Crystal  Space group  Case  Theory  Surface energy [J/m2]
Cr3Ru2HgGe  P4/nmm, No. 129  (001) face  r²SCAN  0.84
Li10Ca2Te3Se4  P-3m1, No. 164  (01-13) face  r2SCAN+rVV10  0.39